r2SCAN ΔSCF on r2SCAN+rVV10 geometries run on hydroxylated bixbyite In₂O₃(111) surface with 3.4 bridging OH groups per nm², O atom (in CHO2; bonded to C, and to In of the surface; one of 2 alike) of the adsorbed product of the step OH* + HCOOH → O2CH* + H2O, adsorption density 0.56 nm⁻² (remark: the product may have lower forms) finished: O 1s core ionization energy (relative to the vacuum level of the surface with no adsorbate, calibrated using one experimental peak) = 536.40 eV, O 1s CLS relative to the substrate component = 2.53 eV, ΔBE_initial(O 1s) vs. substrate peak = 1.03 eV, final-state term of ΔE_B(O 1s) relative to the substrate peak = 1.50 eV
PBEsol ΔSCF on r2SCAN+rVV10 geometries run on hydroxylated monoclinic HfO2(001), with 7.6 bridging OH per nm², surface O atom (bonded to 2 Hf, and to Hf of the adsorbate; 0.8 Å below the adsorbate-free surface's top heavy atom; one of 2 alike) beside the adsorbed product of the step O-HfCl3* + H2O → O-HfCl2(OH)* + HCl (earlier: HfCl4 binds at O-H and loses Cl as HCl), coverage 0.95 per nm² (remark: its lab check passed, but had no case like this; the product may have lower forms) finished: O 1s core ionization energy (relative to the vacuum level of the surface with no adsorbate, calibrated using one experimental peak) = 535.20 eV, O 1s CLS relative to the substrate component = -0.20 eV
r2SCAN ΔSCF on r2SCAN+rVV10 geometries run on La₂O₃(0001) (hexagonal, hydroxylated, 10.0 OH/nm²), surface O atom (bonded to H and 2 La, and to Al of the adsorbate; donating an H bond to O; 0.1 Å above the adsorbate-free surface's top heavy atom) beside the adsorbed product of the step O-AlMe2* + H2O → O-AlMe(OH)* + CH4 (earlier: AlMe3 monomer binds at O-H and loses Me as CH4), adsorption density 0.83 nm⁻² (remark: its lab check passed, but had no case like this; one of several forms of this termination; the surface is metastable, as it has a lower form; the product may have lower forms; a little less sure, as it converged slowly) finished: O 1s core ionization energy (relative to the vacuum level of the surface with no adsorbate, calibrated using one experimental peak) = 535.28 eV
HSE06 ΔSCF on r2SCAN+rVV10 geometries run on (101)-oriented α-cristobalite SiO₂ with a single-silanol surface concentration of 4.9 × 10¹⁴ cm⁻², surface O atom (bonded to Si, and to Ni of the adsorbate; accepting an H bond from O; level with the adsorbate-free surface's top heavy atom) beside the adsorbed product of the step O-Ni(C5H5)* + H2S → O-Ni(SH)* + CpH (earlier: NiCp2 binds at O-H and loses Cp as CpH), adsorption density 0.61 nm⁻² (remark: its lab check passed, but had no case like this; the product may have lower forms) finished: O 1s core ionization energy (relative to the vacuum level of the surface with no adsorbate, calibrated using one experimental peak) = 536.74 eV, O 1s CLS relative to the substrate component = -1.21 eV
RPBE ΔSCF on r2SCAN+rVV10 geometries run on pristine tungsten (110) substrate, O atom (bonded to C, and to 2 W of the surface) of intact adsorbed RuCpEt(CO)2, adsorption density 0.88 nm⁻² (remark: its lab check passed, but had no case like this) finished: BE(O 1s) relative to the Fermi edge with single-line experimental calibration = 531.52 eV
HSE06 ΔSCF on r2SCAN+rVV10 geometries run on hydroxylated β-Ga₂O₃(010) surface with 5.8 terminal and 5.8 bridging OH groups per nm², O atom (in C2H6GaO3; bonded to 2 O; accepting an H bond from O) of the adsorbed product of the step O-GaMe2* + O3 → O-GaMe(OOOMe)* (earlier: GaMe3 binds at O-H and loses Me as CH4), adsorption density 0.73 nm⁻² (remark: its lab check passed, but had no case like this; the product may have lower forms; less sure, as electrons probably drifted into a level that the hole pulls down) finished: O 1s core ionization energy (relative to the vacuum level of the surface with no adsorbate, calibrated using one experimental peak) = 539.97 eV, O 1s CLS relative to the substrate component = 4.22 eV
HSE06 ΔSCF on r2SCAN+rVV10 geometries run on bare wurtzite ZnO(10-10), surface O atom (bonded to 3 Zn, and to Mo of the adsorbate; 0.1 Å above the adsorbate-free surface's top heavy atom) beside intact adsorbed MoO2Cl2, coverage 0.75 per nm² (remark: its lab check passed, but had no case like this; partly dissociated, with a bond stretched by over 18%; at best metastable, as a reacted form is lower) finished: O 1s core ionization energy (relative to the vacuum level of the surface with no adsorbate, calibrated using one experimental peak) = 536.45 eV, O 1s CLS relative to the substrate component = 1.07 eV
r2SCAN ΔSCF run on metal-insulator-metal stack (amorphous SiO₂, Ru(0001) electrodes, O excess of 1.1 atoms/nm²), O atom (bonded to 1 Si at 1.57 Å and 1 La at 2.19 Å with an angle of 148°; bonded to the added La; 3.7 Å into the amorphous SiO2 from the electrode's outer plane) at La on Si's site (2.8 Å into the amorphous SiO2 from the electrode's outer plane) in a stack (remark: atoms' shifts narrowly missed their lab check; one small model of the interface; the oxide's binding energies are probably too high) finished: O 1s CEBE (zero at E_F, scale calibrated to one measured line) = 530.19 eV
HSE06 ΔSCF on r2SCAN+rVV10 geometries run on amorphous InGaZnO₄ bearing 6.9 OH groups per square nanometer, surface O atom (bonded to Ga, and to W of the adsorbate; 0.2 Å below the adsorbate-free surface's top heavy atom; one of 2 alike) beside the adsorbed product of the step O-H* + O-WF5* → (O)2WF4* + HF (earlier: WF6 binds at O-H and loses F as HF), adsorption density 0.86 nm⁻² (remark: its lab check passed, but had no case like this; one small patch, and a learned potential made the glass; the surface is metastable, as it has a lower form; the product may have lower forms) finished: O 1s core ionization energy (relative to the vacuum level of the surface with no adsorbate, calibrated using one experimental peak) = 536.77 eV, O 1s CLS relative to the substrate component = 2.24 eV
HSE06 ΔSCF on r2SCAN+rVV10 geometries run on Si₀.₅Ge₀.₅(100)-(2×1) slab whose dimer atoms each carry one Cl, O atom (bonded to 2 Si of the surface; one of 2 alike) of reacted O2 (split into 2 × O (on Si)), adsorption density 0.82 nm⁻² (remark: one random arrangement of the alloy; other products may be lower) finished: O 1s core ionization energy (relative to the vacuum level of the surface with no adsorbate, calibrated using one experimental peak) = 537.10 eV
PBEsol ΔSCF on r2SCAN geometries run on (001)-oriented monoclinic HfO₂ between (001)-oriented Ti₃AlC electrodes, O atom (bonded to 1 Al at 1.82 Å and 2 Hf at 2.06 to 2.10 Å; bonded to the added Al; 1.8 Å into the monoclinic HfO2(001) from the electrode's outer plane) at Al on Ti's site (in the electrode's outer plane) in a stack (remark: atoms' shifts narrowly missed their lab check; one small model of the interface; the stack's own moments are left out; the oxide's binding energies are probably too high) finished: O 1s CEBE (zero at E_F, scale calibrated to one measured line) = 531.20 eV
r2SCAN ΔSCF on r2SCAN+rVV10 geometries run on hydroxylated anatase TiO₂ (001) facet with 4.7 singly coordinated OH groups per nm², surface O atom (bonded to H and Ti, and to Hf of the adsorbate; 0.3 Å above the adsorbate-free surface's top heavy atom) beside intact adsorbed HfF4, adsorption density 0.78 nm⁻² (remark: its lab check passed, but had no case like this; the real surface's full reconstruction is left out) finished: O 1s core ionization energy (relative to the vacuum level of the surface with no adsorbate, calibrated using one experimental peak) = 537.34 eV, O 1s CLS relative to the substrate component = 1.69 eV, ΔBE_initial(O 1s) vs. substrate peak = 0.18 eV, final-state term of ΔE_B(O 1s) relative to the substrate peak = 1.51 eV
PBEsol ΔSCF on r2SCAN+rVV10 geometries run on monoclinic ZrO₂(001) hydroxylated to 7.5 bridged OH groups/nm², O atom (in C7H12HfNO; bonded to H and Hf, and to Zr of the surface) of the adsorbed product of the step O-Hf(C5H5)(NMe2)2* + H2O → O-Hf(C5H5)(NMe2)(OH)* + HNMe2 (earlier: HfCp(NMe2)3 binds at O-H and loses NMe2 as HNMe2), adsorption density 0.93 nm⁻² (remark: its lab check passed, but had no case like this; the product may have lower forms) finished: O 1s core ionization energy (relative to the vacuum level of the surface with no adsorbate, calibrated using one experimental peak) = 536.82 eV, O 1s CLS relative to the substrate component = 1.69 eV
r2SCAN ΔSCF run on monoclinic HfO2(010) between W(110) electrodes with 5.6 more O per nm², O atom (bonded to 1 W at 2.10 Å and 2 Hf at 2.13 to 2.17 Å; 2.5 Å from the defect's centre; 2.2 Å into the monoclinic HfO2(010) from the electrode's outer plane) at an O vacancy (3.9 Å into the monoclinic HfO2(010) from the electrode's outer plane) in a stack (remark: atoms' shifts narrowly missed their lab check; one small model of the interface; includes a wider rearrangement of the stack; the oxide's binding energies are probably too high) finished: O 1s CEBE (zero at E_F, scale calibrated to one measured line) = 530.06 eV
PBEsol ΔSCF on r2SCAN+rVV10 geometries run on hydroxylated bixbyite Y2O3(111), with 3.1 bridging OH per nm², surface O atom (bonded to 2 Y, and to Si of the adsorbate; 0.1 Å above the adsorbate-free surface's top heavy atom) beside reacted SiMe3Cl (split into C3H9Si (on O) and Cl (on Y)), coverage 0.52 per nm² (remark: its lab check passed, but had no case like this; other products may be lower) finished: O 1s core ionization energy (relative to the vacuum level of the surface with no adsorbate, calibrated using one experimental peak) = 534.46 eV, O 1s CLS relative to the substrate component = 1.32 eV
HSE06 ΔSCF on r2SCAN+rVV10 geometries run on AlN(10-10), with one OH on each top Al and one H on each top N, surface O atom (bonded to Al, and to Si of the adsorbate; level with the adsorbate-free surface's top heavy atom) beside the adsorbed product of the step O-H* + SiH3(NiPr2) → O-SiH3* + HNiPr2, coverage 1.08 per nm² (remark: its lab check passed, but had no case like this; the surface is metastable, as it has a lower form; the product may have lower forms) finished: O 1s core ionization energy (relative to the vacuum level of the surface with no adsorbate, calibrated using one experimental peak) = 536.01 eV